Calculated properties

crystal & symmetry & functional & remark & energy of mixing from Pb2SeTe and Pb2STe in the R-3m structure [meV/atom] \\
\hline
Pb8SeS3Te4 & R-3m & PW91 & doubtful: it includes the strain energy of another functional's geometry & 1.977 \\
ordered PbSe₀.₂₅S₀.₂₅Te₀.₅ & #10 & MACE-MPA-0 (machine-learned potential) & - & 1.205 \\